First-principles data

Q: What does PBE+D3(BJ) give for SrZrC2I2 in Cm, No. 8?
A: The theoretical band gap is 0.0 eV.

Task: estimate the SevenNet-l3i5 (machine-learned potential) result for Hf2GeSiO8 in I-4, No. 82 (ε_biax = +1.6% in the (001) plane).
Answer: energy relative to the unstrained cell 6.929 meV/atom and mean in-plane stress, positive in tension 6.709 GPa